Calculated properties

At the HSE12s+SOC level, tetragonal MoWB (P4/mbm) shows a calculated band gap Eg of 0.0 eV.